Simulation summary

Q: What does PBEsol give for rhombohedral Cr<sub>9</sub>Mo<sub>2</sub>W<sub>2</sub> (R3m)?
A: The density of states within about 0.4 eV of the Fermi energy is 1.149 states/eV per atom and the formation energy referenced to the R-3m phases of W<sub>4</sub>Cr<sub>9</sub> and Mo<sub>4</sub>Cr<sub>9</sub> is -0.073 meV/atom.

Task: estimate the HSE06 result for the point defect Zn<sub>W</sub> (8-fold site) in monoclinic As<sub>3</sub>W<sub>2</sub> (C2/m) (site fraction 1/12).
Answer: density of states within about 0.4 eV of the Fermi energy 0.294 states/eV per atom